Relaxed structures from a DFT study of the gas-phase abstraction Ti(N(CH3)2)2Cl2 + O → Ti(CH3NCH2)(N(CH3)2)Cl2 + OH

They can include metastable forms and fragments. Learned potentials proposed many of the starting structures.

The products' complex (4 C, 2 Cl, 12 H, 2 N, 1 O and 1 Ti atoms, triplet), relaxed in ωB97X-D3(BJ):
22
pbc="F F F"
Ti 0.057 0.277 -0.12
C 1.927 2.656 0.711
H 0.808 -0.267 -2.537
H 2.865 3.138 1.03
H 1.012 3.252 0.629
N 1.882 1.423 0.436
C 3.088 0.61 0.543
H 3.969 1.21 0.824
H 2.908 -0.17 1.298
H 3.258 0.114 -0.423
C -3.126 -0.515 -0.176
H -3.339 -0.486 0.911
H -3.235 0.509 -0.557
H -3.851 -1.2 -0.649
N -1.77 -0.957 -0.341
C -1.602 -2.385 -0.385
H -0.544 -2.643 -0.522
H -2.203 -2.813 -1.208
H -1.961 -2.83 0.561
Cl -1.161 2.236 -0.412
Cl 0.165 -0.719 1.98
O 0.852 -0.442 -1.595

The reactants' complex (4 C, 2 Cl, 12 H, 2 N, 1 O and 1 Ti atoms, triplet), relaxed in ωB97X-D3(BJ):
22
pbc="F F F"
Ti 0.386 0.159 -0.174
C 1.088 -2.48 -1.734
H 1.078 -3.144 -0.847
H 2.073 -1.995 -1.762
H 0.915 -3.091 -2.634
N 0.069 -1.486 -1.541
C -1.219 -1.788 -2.102
H -1.13 -1.914 -3.196
H -1.59 -2.74 -1.681
H -1.932 -0.983 -1.885
C 1.092 1.933 2.325
H 2.078 1.917 1.84
H 0.923 2.881 2.86
H 1.078 1.104 3.058
N 0.074 1.663 1.348
C -1.211 2.255 1.599
H -1.927 1.967 0.819
H -1.117 3.356 1.621
H -1.582 1.928 2.587
Cl -0.45 1.609 -1.754
Cl -0.678 -1.237 1.35
O 1.982 0.088 -0.099
